First-principles data

compound	system	method	remark	ΔEB(O 1s, initial state) with respect to the pristine-film O average [eV]	initial-state O 1s core-level shift (CLS) from the same atom's binding energy in the pristine structure [eV]
amorphous InGaZnO_x (In/Ga/Zn molar ratio 1/2/1)	O atom (bonded to 1 Ga and 2 Zn; 3.37 Å from the defect) at an O vacancy (charge 0; the missing O was bonded to 1 In and 2 Ga; nearest metals Ga at 1.4 Å, In at 1.7 Å, Ga at 2.9 Å, Zn at 3.3 Å and Ga at 3.4 Å)	r2SCAN meta-GGA	not checked against measurements; a learned potential made the glass; with the core hole its sign may differ	-0.07	0.22